HSE06 with spin-orbit coupling where it matters, over all directions run on rhombohedral In2SeS2 [R-3m] finished: effective mass of electrons = 0.26 m₀
HSE06 with spin-orbit coupling where it matters, over all directions run on rhombohedral HgGa2Si6Se2 [R-3m] finished: effective mass of electrons = 0.43 m₀
HSE06 with spin-orbit coupling where it matters run on HgZn2Te2I2 [P-4m2], carriers: both finished: effective mass of electrons = 0.17 m₀
r²SCAN, without spin-orbit coupling, over all directions run on cubic HfO2 [Fm-3m] finished: effective mass of electrons = 0.91 m₀
r²SCAN, without spin-orbit coupling, over all directions run on monoclinic Ca2InGa2GeSi2O12F [P21/m] finished: effective mass of electrons = 0.47 m₀
r²SCAN run on Li2InGeO3N [Pmn21] finished: effective mass of electrons = 0.32 m₀
r²SCAN run on β-TeO2 finished: effective mass of electrons = 0.52 m₀
HSE06 with spin-orbit coupling where it matters, over all directions run on zinc-blende InP finished: effective mass of electrons = 0.10 m₀; vs expt.: electron mass = 0.078 m_e (298 K)